CaB2O4 (Pbcn) | r2SCAN meta-GGA | bulk modulus: 84 GPa